First-principles data

Zr5Au3 intermetallic [P4/mmm] / PBEsol (remark: without LO-TO splitting) / highest zone-center phonon frequency 211 cm⁻¹
yttrium cobalt chromium oxide Y2CoCrO6 [R-3] / HSEsol / computed band gap 3.13 eV